Calculated properties

isolated iridium adatom on the (110) surface of copper subjected to 1.5% tensile biaxial strain / r2SCAN+rVV10 (remark: the adatom is metastable, as it's lower once it enters or rearranges the surface) / energy change upon incorporation by exchange with a surface atom: -0.672 eV